Calculated properties

| Compound | System | Method | Remark | Q_Bader of Ti (ground state) [e] | Bader charge of Ti with the core hole (hole charge included) [e] |
|---|---|---|---|---|---|
| pristine (001) facet of C54-type TiSi₂ | surface Ti atom (bonded to H and 8 Si; level with the adsorbate-free surface's top heavy atom) beside reacted GeH4 (split into GeH3 (on Si and Ti) and H (on Si and Ti)), adsorbed at an areal density of 0.64/nm² | r2SCAN on r2SCAN+rVV10 geometries | the thin slab distorts; the surface is metastable, as it has a lower form; other products may be lower | 1.24 | 0.84 |